Computed values

(OH + H)/Si(100)-(2×1) (one pair per dimer, all OH on one side of the row), surface Si atom (bonded to H and 2 Si, and to C of the adsorbate; 1.4 Å below the adsorbate-free surface's top heavy atom) beside reacted COS (inserted into a surface Si-Si bond), adsorbed at a surface density of 0.85 × 10¹⁴ per cm²
functional: HSE06 ΔSCF on r2SCAN+rVV10 geometries
remark: its lab check passed, but had no case like this; the surface is metastable, as it has a lower form; other products may be lower
Si 2p3/2 BE (vs. E_vac of the adsorbate-free surface, one-point calibration to experiment): 104.24 eV
Si 2p3/2 BE shift from the substrate signal: 0.56 eV

bare Cu(110), Si atom (in SiH3; bonded to 3 H, and to 5 Cu of the surface) of the adsorbed product of the step SiH4 → SiH3* + H*, coverage 0.93 per nm²
functional: PBEsol ΔSCF on r2SCAN+rVV10 geometries
remark: its lab check passed, but had no case like this; the product may have lower forms
E_B(Si 2p3/2) (E_F = 0, calibrated to one experimental line): 100.09 eV

β-Si3N4(0001) with 6.0 Si-H and 6.0 NH per nm², surface Si atom (bonded to 3 N, and to O of the adsorbate; 0.2 Å below the adsorbate-free surface's top heavy atom) beside reacted O2 (turned into HO2 (with H from the slab, on Si)), adsorbed at a surface density of 0.67 × 10¹⁴ per cm²
functional: PBEsol ΔSCF on r2SCAN+rVV10 geometries
remark: its lab check passed, but had no case like this; other products may be lower
Si 2p3/2 BE (vs. E_vac of the adsorbate-free surface, one-point calibration to experiment): 105.76 eV
Si 2p3/2 BE shift from the substrate signal: 0.25 eV

bare C54-TiSi2(001), surface Si atom (bonded to 2 Si and 4 Ti, and to S of the adsorbate; 0.1 Å below the adsorbate-free surface's top heavy atom) beside adsorbed atomic S, coverage 0.64 per nm²
functional: r2SCAN ΔSCF on r2SCAN+rVV10 geometries
remark: its lab check passed, but had no case like this; the thin slab distorts; the surface is metastable, as it has a lower form
E_B(Si 2p3/2) (E_F = 0, calibrated to one experimental line): 99.64 eV
Si 2p3/2 BE shift from the substrate signal: 0.66 eV
initial-state part of BE(Si 2p3/2) − BE(substrate Si 2p3/2): 0.68 eV
final-state (screening) contribution to the Si 2p3/2 binding energy shift from the substrate line: -0.02 eV

adsorbate-free (100) surface of Si0.5Ge0.5 with p(2×2)-ordered tilted dimers, surface Si atom (bonded to Si and 2 Ge, and to F of the adsorbate; 0.5 Å below the adsorbate-free surface's top heavy atom) beside reacted F2 (split into 2 × F (on Si)), adsorbed at a surface density of 0.82 × 10¹⁴ per cm²
functional: PBEsol ΔSCF on r2SCAN+rVV10 geometries
remark: one random arrangement of the alloy; other products may be lower
Si 2p3/2 BE (vs. E_vac of the adsorbate-free surface, one-point calibration to experiment): 105.27 eV
Si 2p3/2 BE shift from the substrate signal: 0.98 eV

bare Co(0001) surface, Si atom (in SiH2; bonded to 2 H, and to 3 Co of the surface) of the adsorbed product of the step SiH2Cl* → SiH2* + Cl* (earlier: SiH2Cl2 dissociates at its bond to Cl), adsorbed at a surface density of 1.19 × 10¹⁴ per cm²
functional: r2SCAN ΔSCF on r2SCAN+rVV10 geometries
remark: its lab check passed, but had no case like this; the product may have lower forms
E_B(Si 2p3/2) (E_F = 0, calibrated to one experimental line): 99.14 eV

(111)-oriented TiN with O on every N site of the next growth layer and H attached to one of every three such O atoms, Si atom (in Cl5Si2; bonded to 2 Cl and Si, and to O of the surface) of the adsorbed product of the step O-H* + Si2Cl6 → O-Si(SiCl3)Cl2* + HCl (SiCl3 = trichlorosilyl), adsorbed at a surface density of 1.08 × 10¹⁴ per cm²
functional: RPBE ΔSCF on r2SCAN+rVV10 geometries
remark: its lab check passed, but had no case like this; an idealized termination; the product may have lower forms
E_B(Si 2p3/2) (E_F = 0, calibrated to one experimental line): 102.79 eV

pristine wurtzite ZnO(10-10), Si atom (in C4H13N2Si; bonded to H and 2 N, and to O of the surface) of the adsorbed product of the step SiH(NMe2)3 → SiH(NMe2)2* + NMe2*, adsorbed at a surface density of 0.75 × 10¹⁴ per cm²
functional: PBEsol ΔSCF on r2SCAN+rVV10 geometries
remark: its lab check passed, but had no case like this; the product may have lower forms
Si 2p3/2 BE (vs. E_vac of the adsorbate-free surface, one-point calibration to experiment): 107.04 eV

clean Cu2O(111) slab, Si atom (in C3H7Cl2Si; bonded to C and 2 Cl, and to O of the surface) of reacted Si(nPr)Cl3 (split into C3H7Cl2Si (on Cu and O) and Cl (on Cu)), adsorbed at a surface density of 0.81 × 10¹⁴ per cm²
functional: HSE06 ΔSCF on r2SCAN+rVV10 geometries
remark: its lab check passed, but had no case like this; another termination may be more stable; the surface is metastable, as it has a lower form; includes a rearrangement of the slab; other products may be lower; less sure, as electrons probably drifted into a level that the hole pulls down
Si 2p3/2 BE (vs. E_vac of the adsorbate-free surface, one-point calibration to experiment): 108.01 eV

Si-terminated bare CoSi2(111) surface (outermost trilayer Si-Co-Si), surface Si atom (bonded to 3 Co, and to O of the adsorbate; 0.3 Å above the adsorbate-free surface's top heavy atom) beside intact adsorbed RuO4, adsorbed at a surface density of 0.91 × 10¹⁴ per cm²
functional: RPBE ΔSCF on r2SCAN+rVV10 geometries
remark: its lab check passed, but had no case like this; partly dissociated, with a bond stretched by over 18%; may be in another magnetic state; at best metastable, as a reacted form is lower; a bond of the surface opens
E_B(Si 2p3/2) (E_F = 0, calibrated to one experimental line): 99.34 eV
Si 2p3/2 BE shift from the substrate signal: -0.16 eV

pristine monoclinic HfO2(001), Si atom (bonded to H and 3 C, and to Hf of the surface) of intact adsorbed SiHMe3, adsorbed at a surface density of 0.95 × 10¹⁴ per cm²
functional: r2SCAN ΔSCF on r2SCAN+rVV10 geometries
remark: its lab check passed, but had no case like this; the surface is metastable, as it has a lower form; at best metastable, as a reacted form is lower
Si 2p3/2 BE (vs. E_vac of the adsorbate-free surface, one-point calibration to experiment): 106.37 eV

bare (010) face of beta-Ga2O3, Si atom (bonded to 3 C and Cl) of intact adsorbed SiMe3Cl, adsorbed at a surface density of 0.73 × 10¹⁴ per cm²
functional: PBEsol ΔSCF on r2SCAN+rVV10 geometries
remark: its lab check passed, but had no case like this; the surface is metastable, as it has a lower form; at best metastable, as a reacted form is lower
Si 2p3/2 BE (vs. E_vac of the adsorbate-free surface, one-point calibration to experiment): 107.59 eV

clean AlN(10-10) slab, Si atom (bonded to 3 H and N) of intact adsorbed SiH3(NiPr2), adsorbed at a surface density of 1.08 × 10¹⁴ per cm²
functional: r2SCAN ΔSCF on r2SCAN+rVV10 geometries
remark: its lab check passed, but had no case like this; at best metastable, as a reacted form is lower
Si 2p3/2 BE (vs. E_vac of the adsorbate-free surface, one-point calibration to experiment): 106.91 eV